Within revPBE, MgSiNSb (P3m1, No. 156) is found to have a lowest optical phonon at the zone centre (negative if imaginary) of 122.2 cm⁻¹. Al2PAs (P-4m2) was studied in GFN1-xTB (tight binding), where its bulk modulus equals 69 GPa. SrPbTi₂O₆ (Pmm2, No. 25) (ε_biax = +1.6% in the (100) plane) was studied in DFT-PBEsol, where its lattice constant a equals 3.853 Å, its lattice constant b equals 7.922 Å, its lattice constant c equals 4.059 Å, its density equals 6.521 g/cm³, its mean distance to the nearest neighbour equals 2.022 Å and its shortest distance from Pb to its first shell of neighbours equals 2.486 Å. Within DFT-PBEsol, ordered Ge₀.₂₅Si₀.₇₅C (P3m1, No. 156) (-1.5% equibiaxial strain in (0001), other strain components zero) is found to have a static dielectric constant of 10.5. Within RPBE, Al2Ta (P6/mmm) is found to have a lowest optical phonon at the zone centre (negative if imaginary) of 112.3 cm⁻¹. Within DFT-PBE, hcp La (P63/mmc) is found to have a density of 6.126 g/cm³, a mean distance to the nearest neighbour of 3.750 Å, a lattice constant a of 3.775 Å, a lattice constant c of 6.103 Å and a mean distance from the La site to its 12 nearest neighbours of 3.762 Å. Experiment gives La (dhcp, P63/mmc) a density of 6.146 g/cm³ (297 K). Zr₂MoN₃ (P-3m1, No. 164) was studied in r2SCAN+rVV10, where its density of states within about 0.2 eV of the Fermi level equals 0.475 states/eV per atom. NaTl-type LiIn was studied in DFT-PBEsol, where its density of states within about 0.2 eV of the Fermi level equals 0.211 states/eV per atom and its mean Fermi velocity equals 6.313 10⁵ m/s. Within rSCAN, HfSnO4 (Cm) (remark: doubtful: it includes the strain energy of another functional's geometry) is found to have a formation energy of -2.84 eV per atom. Within DFT-PBE, chalcopyrite CuGaS₂ is found to have a density of 4.270 g/cm³, a mean distance to the nearest neighbour of 2.316 Å, a lattice constant a of 5.373 Å, a lattice constant c of 10.63 Å and a mean distance from the Ga site to its 4 nearest neighbours of 2.323 Å. Measurements on it find a density of 4.35 g/cm³ (chalcopyrite) and a = 5.34 Å (chalcopyrite, X-ray diffraction). Within DFT-PBEsol, GaAlB2N4 (Cm) (+3% uniaxial strain along [001]) is found to have a volume of 8.4 Å³ per atom. Within DFT-PBE, Ba₂NbSnO₆ (P4/mmm, No. 123) (remark: doubtful) is found to have a density of states within about 0.2 eV of the Fermi level of 0.242 states/eV per atom.